ZrTi$_{2}$N$_{3}$ [Immm, No. 71], +0.5% biaxial strain in the (010) plane / PET-OMat-S (machine-learned potential) / E(ε) − E(0): 0.834 meV atom⁻¹ / average in-plane normal stress (+ tensile, − compressive): 2.460 GPa